Compound; Symmetry; Case; measured; Functional; Remark; Result
La2Rh2Pd; P4/mbm, no. 127; (101) facet, 3.4 Å film; -; HSE06 hybrid DFT; -; density of states within about 0.2 eV of the Fermi level 0.375 states/eV per atom
La2Ni4AgGe3; C222; Ga substituting for Ge (4-fold site), 1 in 9; -; GGA-PBEsol; -; substitution energy 0.36 eV
Ca3Au4Ge2; C2/m, no. 12; -; -; PET-OMAD-S (machine-learned potential); -; "shear modulus (Hill average) 27.76 GPa; Young's modulus (Hill average) 73.28 GPa; Poisson's ratio (Hill average) 0.320; longitudinal speed of sound in a polycrystal 3.385 km/s; transverse speed of sound in a polycrystal 1.743 km/s; elastic Debye temperature 209.7 K"
tetragonal Cu3AsS4; -; Hg(Cu) (site 1 of 2), 1 in 15; -; mBEEF; doubtful: it includes the strain energy of another functional's geometry; substitution energy 1.12 eV
MgCdZn2O4; I-4m2, no. 119; -; -; TASK; -; "calculated widest gap near the Fermi level 1.775 eV; calculated gap between filled and empty levels 1.775 eV"
SbAs3Te6; P21/m, no. 11; S(Sb), 1 in 4; -; HSE06+D3(BJ); -; "calculated widest gap near the Fermi level 0.579 eV; calculated gap between filled and empty levels 0.000 eV"
Ge2C; I41/amd, no. 141; -; -; HISS; -; calculated band gap 0.00 eV
Mg2Hg2PbGe3As8; C2; -; -; PET-OMat-S (machine-learned potential); -; "transverse speed of sound in a polycrystal 1.979 km/s; elastic Debye temperature 218.8 K"
LaRh6In5; Cmmm; -; -; r2SCAN meta-GGA; -; density of states within about 0.4 eV of the Fermi level 0.373 states/eV per atom
BaIn2Ga; Amm2, no. 38; -; -; r2SCAN meta-GGA; -; volume 28.7 Å³/atom
Cd4FeOSe4; I-4, no. 82; -; -; SCAN+rVV10; -; net magnetic moment 0.40 μB/atom
CrPd2O6; C2/m; -; -; rVV10; -; volume 11.6 Å³/atom
TiFeP; P-62m, no. 189; -; -; r2SCAN meta-GGA; -; "lattice constant a 5.931 Å; lattice constant c 3.559 Å; density 6.189 g/cm³; mean distance to the nearest neighbour 2.358 Å; mean distance from P to its 9 nearest neighbours 2.413 Å"
WB; -; (100)-oriented film, about 10 Å thick, with Fe for the outermost W; -; PBEsol+DMFT; -; "largest lasting moment of a d shell in the paramagnet 1.567 μB; largest instantaneous moment of a d shell 2.192 μB"
Mn4FePtNi4; P4/m, no. 83; (110) facet, 18.8 Å film; -; WC; doubtful: it includes the strain energy of another functional's geometry; surface energy 2.50 J/m2
In6AlGaAs2Sb6; Cm, no. 8; -; -; GGA-PBEsol; -; volume 31.6 Å³/atom
CaAgCuSi2; -; (100)-oriented film, about 8 Å thick, with Zn for the outermost Ag; -; HSE06 hybrid DFT; -; density of states within about 0.2 eV of the Fermi level 0.292 states/eV per atom
Ti3Ir2CuGaAl2; Amm2, no. 38; Ga(Al)^0, 27-atom cell, from the pure elements; -; SevenNet-0 (machine-learned potential); -; formation energy 0.29 eV
CoPd5; Cmmm, no. 65; (100) facet, 5.7 Å film; -; r2SCAN meta-GGA; -; surface energy 1.78 J/m2
V4Al5; I4/mmm, no. 139; (001) facet, 5.3 Å film; -; r2SCAN+rVV10; -; work function 4.39 eV
sulvanite-type Cu3VTe4; -; W(V), 1 in 4; -; BEEF-vdW; -; substitution energy 1.80 eV
Ga2AsSb; Pmn21; Ge substituting for Ga (site 3 of 4), 1 in 16; -; r2SCAN meta-GGA; -; calculated gap between filled and empty levels 0.000 eV
Cs4KAu5; P4/mmm, no. 123; -; -; PET-MAD-S 1.6+D3(BJ) (machine-learned potential); -; "shear modulus (Hill average) 8.55 GPa; Young's modulus (Hill average) 21.32 GPa; elastic constant C11 20.63 GPa; elastic constant C12 8.36 GPa; elastic constant C13 10.99 GPa; elastic constant C33 25.42 GPa"
Co; Fm-3m, no. 225; -; saturation moment per atom 1.7 μB (fcc, approximate value); OFR2; -; net magnetic moment 1.65 μB/atom
MgLa2Y; P4mm, no. 99; -; -; HSE06 hybrid DFT; doubtful: it includes the strain energy of another functional's geometry; formation energy -0.05 eV/atom
La2CoSiGe; Cm; -; -; BEEF-vdW; -; density of states within about 0.4 eV of the Fermi level 0.842 states/eV per atom
NbVMo3; C2/c, no. 15; Fe(Mo) (next to 7 Mo, 6 Nb and 1 V), 1 in 18; -; r2SCAN+rVV10; doubtful: it includes the strain energy of another functional's geometry; substitution energy 1.27 eV
Si5C; P2/m, no. 10; -; -; r2SCAN meta-GGA; -; "lattice constant a 6.272 Å; lattice constant b 3.573 Å; lattice constant c 8.843 Å"
AlB3P4; R3m, no. 160; -; -; GGA-PBEsol; -; density of states within about 0.4 eV of the Fermi level 0.131 states/eV per atom
TiMo3Se2Te6; P3m1, no. 156; V(Se)^0 (next to 3 Ti), 36-atom cell; -; DFT-LDA; -; density of states within about 0.4 eV of the Fermi level 0.184 states/eV per atom
Sc2Te3; P-1, no. 2; V(Sc)^0 (site 1 of 2), 30-atom cell, Te-rich; -; r2SCAN+D3(BJ); doubtful: it includes the strain energy of another functional's geometry; formation energy 1.28 eV
Mg2Pd9In; P4/mmm; -; -; DFT-LDA; -; density of states within about 0.4 eV of the Fermi level 0.851 states/eV per atom